Simulation summary

formula	symmetry	case	theory	result
Cu$_{5}$Au	P$\bar{6}$2m	neutral copper vacancy (next to 3 Au and 9 Cu), supercell of 36 atoms	HSEsol	electronic density of states near the Fermi level (within about 0.4 eV) 0.229 states/eV per atom
VPt2Se4Te2	C2/m	I substituting for Te, 1 in 6	HSE06+D3(BJ)	electronic density of states near the Fermi level (within about 0.4 eV) 0.195 states/eV per atom; spin polarization near E$_{F}$ 10.75 %; total spin magnetic moment of the cell 5.708 μB; max. atomic spin moment m$_{s}$ 1.930 μB